First-principles data

crystal & symmetry & system & theory & remark & work function φ [eV] \\
\hline
ordered Hf$_{0.5}$Ti$_{0.5}$B$_{2}$ & I$\bar{4}$m2 & (100) face, 4.8-Å-thick slab & LDA & - & 4.97 \\
ScHf2Zr4 & R-3m & (10-11) surface, 8.2 Å film & r2SCAN+SOC & - & 3.70 \\
SnIn$_{2}$ZnSr & I4mm & (100) face, 7.1-Å-thick slab & r2SCAN+D3(BJ) & - & 3.84 \\
Sn$_{3}$Pd$_{2}$IrLa$_{3}$ & P$\bar{6}$2m & (10$\bar{1}$0) face, 19.6-Å-thick slab & HSE06 & - & 2.60 \\
YbNi & Pnma & (010) face, 11.7-Å-thick slab & r2SCAN & - & 3.15 \\
TaTe$_{2}$ & P$\bar{6}$m2 & 2D form, N = 2 layers & OFR2 & - & 4.97 \\
RuNi3Al4 & P4/mmm & (110) surface, 10.4 Å film & r2SCAN+rVV10 & - & 4.90 \\
Hf4IrAs & P4/mcc & (101) surface, 8.4 Å film & HSE06 & doubtful: the differences between the cells may be largely numerical noise or rounding & 3.76 \\
InAg$_{2}$Au$_{3}$ & Pmmn & (100) face, 9.6-Å-thick slab & r2SCAN+SOC & - & 4.78 \\
Al$_{2}$CuNi & R3m & (11$\bar{2}$0) face, 5.5-Å-thick slab & r2SCAN & - & 4.46 \\
Ca2Au2Zn & - & (100) film, about 11 Å thick (on the ordered crystal's own axes), with Y for the outermost Ca & r2SCAN & - & 3.09 \\
RhCoCu2Al6 & P3m1 & (11-20) surface, 6.1 Å film & r2SCAN & - & 4.69 \\